Simulation summary

* bilayer of GaSe-type Ga2SeTe (Se-Ga-Ga-Te from the bottom) on ZrSe2 sliding from AbC AccA to AbC BaaB stacking, site order bottom to top, uppercase = anion, coherently strained layers: optB86b-vdW (remark: not checked against measurements) lattice parameter 3.848 Å